SrCaZn2 in Pmc21; r²SCAN; shear modulus μ 12 GPa; Young modulus 33 GPa
triclinic Cs2Li2GeO4 in P-1, No. 2, (100)-oriented surface; r²SCAN; γ_surf 0.34 J m-2
tetragonal GdV2O4 in I41/amd, No. 141; HSE; calculated E_gap 1.38 eV
orthorhombic Na2PtO2 in Immm, No. 71; TASK; calculated E_gap 2.41 eV